r2SCAN run on monoclinic MgPd₄Bi (C2/m) finished: quadrupole coupling size (Bi) = 57.5 MHz, highest NQR line (Bi) = 9.35 MHz